Calculated properties

Calculations on rhombohedral LiCa$_3$MgB$_3$N$_6$ (space group No. 166) with r²SCAN yield a unit cell dimension a of 10.02 Å and a c-axis length of 5.790 Å.

With PBEsol, we obtain for Ga$_\text{Zn}$ (site 1 of 3) in trigonal Mg$_2$CdZn$_3$O$_6$ (space group No. 156) (Ga doping level: 16.7%) a unit cell dimension a of 3.028 Å, a c-axis length of 15.95 Å, an average bond length at the dopant site (6 nearest neighbors) of 2.060 Å and a volumetric strain based on volume per atom of 4.566 %.